DFT results

Fe$_5$Co$_2$Pt$_2$Ni (P2/m) | DFT-PBEsol | atomic volume: 12.0 A^3/atom
L10 MnGa (P4/mmm) | DFT (LDA) | atomic volume: 12.2 A^3/atom